Simulation summary

## Hg2Nb2O7 (No. 227)
HSE06 results
calculated least direct gap: 2.63 eV
calculated band gap with spin-orbit coupling: 1.97 eV
observed: band gap 1.8 eV (n-type electrode)

## Li2MgFeSi5O13 (No. 2)
HSE06 results
calculated least direct gap: 3.97 eV

## ZrSnSe4 (Imm2)
HSE06 results
calculated least direct gap: 1.28 eV
calculated band gap with spin-orbit coupling: 0.81 eV

## orthorhombic perovskite NaZnF3
HSE06 results
calculated least direct gap: 6.45 eV